{"compound": "ZrTi2S (131) surface", "space_group": "Cmcm", "method": "r²SCAN", "work function [eV]": 3.48}
{"compound": "Mg2ZnS3 (010) surface", "space_group": "Fdd2", "method": "r²SCAN", "ionization energy [eV]": 6.69}
{"compound": "Nb2SnB (10-10) surface", "space_group": "P63/mmc", "system": "slab: large", "method": "r²SCAN", "adsorption energy of H by r2SCAN [eV]": -0.38}
{"compound": "ordered Mg0.25Cd0.75S (010) surface", "space_group": "Pmn21", "method": "r²SCAN+rVV10", "surface energy [J/m²]": 0.55}
{"compound": "Ge19Sb4I4", "space_group": "P-43n", "method": "HSEsol", "volume [Å³ per atom]": 23.5}
{"compound": "Mn5Al", "space_group": "Cmmm", "system": "ISPIN = 1", "method": "r²SCAN", "density [g/cm³]": 7.67, "cohesive energy [eV/atom]": 2.96, "states at Fermi level [per eV per atom]": 1.496}
{"compound": "LaAl3O6", "space_group": "C2/c", "system": "F dopant on an O site", "method": "the study of a defect in HSE06 (with r²SCAN's lattice and size correction)", "defect's donor level by HSE06, below the conduction-band bottom [eV]": 1.41, "defect's acceptor level by HSE06, above the valence-band top [eV]": 4.29, "defect's deepest level by HSE06, from the nearer band edge [eV]": 1.41}
{"compound": "Ti15SbS32", "space_group": "R-3m", "method": "r²SCAN", "formation energy [eV per atom]": -1.40}
{"compound": "KScSe4", "space_group": "P4/nbm", "method": "r²SCAN+rVV10", "binding energy of a hydrogen-like donor [meV]": 117.7, "orbital radius of a hydrogen-like donor [Å]": 5.5, "static permittivity that screens a point charge": 11.2}
{"compound": "K3BiTe3", "space_group": "P213", "system": "neutral Te vacancy, under tellurium-rich conditions", "method": "r²SCAN", "formation energy [eV]": 1.92}
{"compound": "MgInPSe (01-18) surface", "space_group": "R3m", "method": "r²SCAN+rVV10", "surface energy [J/m²]": 0.73}
{"compound": "B2 ScCo (110) surface", "method": "r²SCAN", "surface energy [J/m²]": 1.98}
{"compound": "Sr2CuSi2O7", "space_group": "P-421m", "method": "r²SCAN", "shear modulus [GPa]": 44, "Young's modulus [GPa]": 114}
{"compound": "Rb3SnBr6 (01-12) surface", "space_group": "R-3", "method": "r²SCAN", "ionization energy [eV]": 4.83}
{"compound": "HfTi2Al4", "space_group": "I4/mmm", "method": "r²SCAN", "remark": "the magnetic order is undecided", "magnetic moment [μB per atom]": 0.00}
{"compound": "Pd8Au2Al (51-1) surface", "space_group": "C2/m", "method": "RPBE", "remark": "on (51−1), nearest to Pd", "barrier to splitting gaseous H2 in RPBE [eV]": 0.04}